Calculations on La$_2$AlSi$_2$ in Immm with DFT (r2SCAN) yield an atomic volume of 24 Å³ per atom.
With DFT (LDA), we obtain for TaWMo$_2$N$_4$ in P$\bar{3}$m1 (under 6 GPa) an atomic volume of 10 Å³ per atom.
With WC, we obtain for Fe$_2$SnGe in Fm$\bar{3}$m (cell parameters taken from Fe$_2$AlGe) a calculated band gap of 0.0 eV.
With r2SCAN+SOC, we obtain for HfPtGa in P$\bar{6}$m2 a ΔH$_f$ of -0.9 eV per atom.